{"compound": "single Cr atom on free-standing graphene with a six-atom vacancy (one ring removed) whose 6 edge atoms are substituted by O", "method": "HSE06+rVV10 on r2SCAN+rVV10 geometries", "remark": "the same calculation in r2SCAN+rVV10 missed its lab check", "binding energy at the most stable site, relative to the free atom (positive = bound) [eV]": 1.22, "ΔE_min (ref. adatom on pristine sheet) [eV]": -0.96}
{"compound": "amorphous Si2N2O with 1.7 NH2, 3.4 OH and 3.4 NH per nm²", "system": "reaction O-H* + PH2(tBu) → O-PH(tBu)* + H2 (PH2(tBu) = (tert-butyl)phosphine), 1.18 nm² cell", "method": "optB88-vdW//r2SCAN+rVV10", "remark": "not checked against measurements; its edge-sharing tetrahedra may be unusually reactive; one patch of a glass that a learned potential made; the slab has a lower form", "energy of the separated products relative to the separated reactants [eV]": -0.53}
{"compound": "rutile TiO2 with 1 Ti replaced by Dy and 1 interstitial hydrogen in a supercell of 8 formula units", "system": "space group P1, fully optimized lattice, most stable atomic arrangement found", "method": "r2SCAN+rVV10", "remark": "not checked against measurements; 4f levels left out", "VBM O fraction": 0.98, "proportion of the conduction band edge derived from titanium states": 0.95, "proportion of the conduction band edge derived from oxygen states": 0.05}
{"compound": "(Ga, Y)-codoped w-AlN with Ga on 12.5% and Y on 12.5% of cation sites", "system": "zero pressure, one Al36Ga6Y6N48 SQS", "method": "DFT (LDA)", "remark": "not checked against measurements", "unit-cell parameter a [Å]": 3.181, "c [Å]": 5.051}
{"compound": "cleavage of the Si–Si bond in the Si cluster model Si(SiH3)F2-SiH3 by HCl in water", "system": "with 3 extra water molecules treated explicitly, 1 mol L⁻¹ preassembled etchant, via an associative pathway", "method": "ωB97M-V/C-PCM//B3LYP-D4", "remark": "this method missed its lab check", "Gibbs free energy of association of the separated reactants into the reactant complex at 25 °C [kJ mol⁻¹]": 22.4, "free energy ΔG of the reaction intermediate referenced to infinitely separated reactants (adduct, 25 °C) [kJ mol⁻¹]": 33.0, "Gibbs free energy of TS2 (Si–Si cleavage with 2 H transfers) relative to the separated reactants at 25 °C [kJ mol⁻¹]": 123.6, "Gibbs free energy change from the separated reactants to the product complex at 25 °C [kJ mol⁻¹]": -67.8}
{"compound": "amorphous In-Ga-Zn-O (In:Ga:Zn = 1:3:2)", "system": "O atom (bonded to 1 In and 2 Ga; 2.87 Å from the defect) at an O vacancy (charge +2; the missing O was bonded to 2 In and 1 Ga; nearest metals Ga at 2.0 Å, Ga at 2.4 Å, In at 2.4 Å, In at 3.0 Å and Ga at 3.0 Å)", "method": "DFT (r2SCAN)", "remark": "such values missed their lab check; a learned potential made the glass; includes a lasting rearrangement of the glass", "¹⁷O C_Q [MHz]": 4.87, "asymmetry parameter η of the electric field gradient tensor": 0.08}
{"compound": "V_O near the a-Al2O3/a-In3GaZn2O8 interface", "system": "5.2 Å from interface 2 in a-Al2O3, coordinated by 3 Al", "method": "hybrid DFT (HSE06)", "remark": "one site in one model; one charge is only metastable; the glass itself may hold the carrier; this method missed its lab check", "defect level (+1/0) above E_V of a-In3GaZn2O8 [eV]": 2.81, "E_C − E_t (+1/0, a-In3GaZn2O8) [eV]": -0.55, "defect level (+1/0) above E_V of a-Al2O3 [eV]": 3.07, "E_C − E_t (+1/0, a-Al2O3) [eV]": 2.37}
{"compound": "added Cu atom in a-Si4O5N2", "system": "in charge state 0, mean value across supercells", "method": "PBEsol on r2SCAN geometries", "remark": "not checked against measurements; a learned potential made the glass; charge or spin leaves the guest in some cells; a lower path may be missing", "overall barrier to travel 10 Å from the most stable position [eV]": 2.50}
{"compound": "gas-phase ion-pair formation e⁻ + Hdmpd → (CH3)2CCHCCH2⁺ + CH3⁻ + e⁻", "system": "parent molecule: 2,4-dimethyl-1,3-pentadiene", "method": "CCSD(T)//ωB97X-D3(BJ)", "remark": "not checked against measurements", "thermodynamic threshold (T = 0 K) [eV]": 10.36}
{"compound": "reaction iPr-dad* → CH3CH(CH3)NCHCNCH(CH3)CH3* + H* on Co/Si-terminated CoSi(100)", "system": "iPr-dad: 1,4-diisopropyl-1,4-diazabutadiene", "method": "r2SCAN+rVV10//rev-vdW-DF2", "remark": "the same calculation in rev-vdW-DF2 missed its lab check; the energy of spin polarization is rev-vdW-DF2's; the slab's lower magnetic state isn't used", "intrinsic activation energy of the surface step, from the adsorbed reactant [eV]": 0.52}
{"compound": "low-cristobalite SiO2 (101) facet terminated by single silanols at 4.9/nm²", "system": "Cl atom (in Cl2Si; bonded to Si; one of 2 alike) of reacted SiCl2 (turned into Cl2HOSi (with OH from the slab, on Si)), coverage 0.61 × 10¹⁴ cm⁻²", "method": "r2SCAN ΔSCF on r2SCAN+rVV10 geometries", "remark": "not checked against measurements; other products may be lower", "ΔE_B(Cl 2p3/2) relative to Si-bonded Cl in SiCl2 gas [eV]": -0.57, "initial-state contribution to the chlorine 2p3/2 chemical shift from chlorine bonded to silicon in SiCl2 vapour [eV]": 0.00, "final-state term of ΔBE(Cl 2p3/2) vs. gas-phase SiCl2 (reference Cl bonded to Si) [eV]": -0.57}
{"compound": "4H-SiC", "system": "Si vacancy, 4H polytype, charge -3, spin 1/2, on the quasi-cubic site of Si, about Cs symmetry, nucleus: Si with 4 C at 1.83 to 1.91 Å, 1.83 Å from the atom with the most spin, mean of 2 alike", "method": "PBEsol on HSE06 geometries", "remark": "a mean over unlike nuclei or directions", "integrated spin magnetization in the atom's Voronoi volume [electrons]": 0.009}
{"compound": "the gas-phase dissociation Ti(NH2)3⁻ → Ti(NH2)2⁻ + NH2", "method": "ωB97M-V//ωB97X-D3(BJ)", "remark": "not checked against measurements; a ground state's spin is unsure; spin-contaminated; more diffuse functions might bind the anion more; the ion is at best metastable", "dissociation energy at 0 K [eV]": 3.51}
{"compound": "InGaZnO4", "space_group": "P2/m", "system": "substitutional Fe on the Ga site, Ga and Zn ordered in rows, charge 0, spin 5/2, about Cs symmetry, nucleus: Fe with 5 O at 1.89 to 2.17 Å, part of the defect and with the most spin", "method": "PBEsol on HSE06 geometries", "integrated spin magnetization in the atom's Voronoi volume [electrons]": 3.975}
{"compound": "HfZrO4", "space_group": "Pc", "system": "substitutional Sb on the Hf site, polar orthorhombic phase, Hf and Zr in alternate (001) planes, charge -2, spin 1/2, about C1 symmetry, nucleus: Sb with 5 O at 2.04 to 2.45 Å, part of the defect, 3.32 Å from the atom with the most spin", "method": "hybrid DFT (HSE06)", "remark": "this charge is never the stable one; a lower, rearranged state exists; the isotropic part lacks core polarization", "isotropic ¹²¹Sb hyperfine coupling constant [MHz]": 315, "¹²¹Sb dipolar hyperfine coupling T (A∥ = a_iso + 2T) [MHz]": 36.8}
{"compound": "Al3V", "space_group": "I4/mmm", "system": "D0_22-ordered, no deviation from stoichiometry", "method": "PBEsol + transition-state theory with r2SCAN vibrations", "remark": "the same calculation in r2SCAN missed its lab check on diffusion in compounds; a lower path may exist", "E_a of Al net-transport diffusivity (not tracer) at 300 °C, ⊥ c [eV]": 2.49, "base-10 logarithm of the in-plane (basal) diffusion coefficient of Al for net transport rather than tracer motion, in cm²/s, at 100 °C": -34.8, "base-10 logarithm of the in-plane (basal) diffusion coefficient of Al for net transport rather than tracer motion, in cm²/s, at 300 °C": -23.1, "base-10 logarithm of the in-plane (basal) diffusion coefficient of Al for net transport rather than tracer motion, in cm²/s, at 400 °C": -19.9}